First-principles data

* LaTlSeTe(11-20) surface (R3m), film thickness 6.7 Å: DFT-PBEsol ionization energy 4.1 eV